At the LDA level, Hg2SiGeO6 in No. 148 (remark: doubtful: it includes the strain energy of another functional's geometry) shows an alloy formation enthalpy from the R-3c parent compounds HgGeO3 and HgSiO3 of -1.079 meV atom⁻¹.